Computed values

Task: estimate the HSE06 hybrid DFT result for an aluminum atom occupying a boron lattice site neighboring the nitrogen vacancy in h-BN [P6₃/mmc, No. 194] (at the measured lattice, charge 0, spin 1/2, about C2 symmetry, nucleus: B with 2 N at 1.43 Å, with the most spin, mean of 2 alike) (remark: in a test radical the isotropic part was over 25% off the all-electron value).
Answer: isotropic hyperfine parameter a for ¹¹B 251 MHz and A_dip(¹¹B) (A∥ = A_iso + 2A_dip) 21.0 MHz

Q: What does DD-PBE0 on HSE06 geometries give for a boron atom occupying a carbon lattice site neighboring a chlorine atom occupying a carbon lattice site in 4H-SiC (4H polytype, charge +1, spin 1/2, on the hexagonal site of C and the quasi-cubic site of C, about Cs symmetry, nucleus: B with 4 Si at 1.85 to 1.94 Å, part of the defect, 5.39 Å from the atom with the most spin)?
A: The isotropic hyperfine parameter a for ¹¹B is -0.05 MHz, the A_dip(¹¹B) (A∥ = A_iso + 2A_dip) is 0.14 MHz, the nuclear quadrupole coupling constant of ¹¹B is -0.44 MHz and the Voronoi spin population of the atom is 0.001 electrons.